Compound & Case & Method & Remark & Result \\
\hline
2×1-reconstructed Si(100) surface with each dimer atom capped by a single hydrogen atom & reaction Si-H* + AlH3(NMe3) → Si-AlH2(NMe3)* + H2 (ligand exchange on a hydrogen-ended surface), 1.18 nm² cell & RPBE//r2SCAN+rVV10 & not checked against measurements & adsorption energy before reaction (negative if bound) 0.27 eV; reaction energy (from the separated reactants to the separated products) -0.01 eV; reaction energy (from the separated reactants to the adsorbed products, before desorption) 0.21 eV \\
amorphous SiO2 with 1.4 free OH per nm² & ligand transfer O* + CH3COCl → O-CO(CH3)* + Cl*, which hands Cl to a top Si atom (originally bonded to 4 O), 1.45 nm² cell & HSE06-D3(BJ)//r2SCAN+rVV10 & not checked against measurements; one patch of a glass that a learned potential made; the site is in a strained three-membered ring; the surface is metastable, as it has a lower form & adsorption energy before reaction (negative if bound) -0.94 eV; reaction energy (from the separated reactants to the product) -1.62 eV; reaction energy (from the separated reactants to the product, at the best site found) -1.77 eV \\
NH$_{2}$/NH-terminated a-Si$_{3}$N$_{4}$ (4.3 NH$_{2}$ nm⁻², 4.3 NH nm⁻²) & etch step (*N)3SiF + HCl(g) → (*N)2SiClF + *NH (HCl breaking the Si-N back bond), at the Si that starts bonded to F at 1.60, N at 1.73, N at 1.76 and N at 1.78 Å, whose 1.73 Å bond breaks, 1.16 nm² cell & r2SCAN+rVV10 & not checked against measurements; a proton is already shared or passed in the adsorbed state; one patch of a glass that a learned potential made; one site of one small amorphous model; the surface is metastable, as it has a lower form & adsorption energy before reaction (negative if bound) -1.13 eV \\
otherwise Cl-covered Ge(001)-2×1 & reaction Si3H8(g) → SiH(SiH3)2* + H* (dissociative adsorption) at the two atoms of one dimer (bare Ge and bare Ge), 2.56 nm² cell & RPBE//r2SCAN+rVV10 & not checked against measurements & adsorption energy before reaction (negative if bound) 0.23 eV; reaction energy (from the separated reactants to the product) -0.47 eV \\
hydroxylated α-Al2O3(0001), with 15.3 bridging OH per nm² & reaction O-AlEt2* + O3 → O-AlEt(OOOEt)* (oxidant's insertion; following O-H* + AlEt3 → O-AlEt2* + C2H6; the grafted Al is bonded to one O and one OH of the surface), 1.37 nm² cell & r2SCAN+rVV10 & not checked against measurements; an electron probably moves on adsorption; the surface has already gained unpaired spins & adsorption energy before reaction (negative if bound) -1.80 eV \\